Calculated properties

DFT (r2SCAN) gives W₅RuCd in P4/nmm a ρ_calc of 16.57 g/cc, a cohesive energy (E_coh) of 6.73 eV per atom and a density of states at the Fermi level of 0.298 per eV per atom. r2SCAN+rVV10 predicts that HgAsO₃ in P-31m has a ρ_calc of 6.91 g/cc, a formation energy ΔEcp relative to the most competing phases of -8 meV atom⁻¹ and a cohesive energy (E_coh) of 3.56 eV per atom.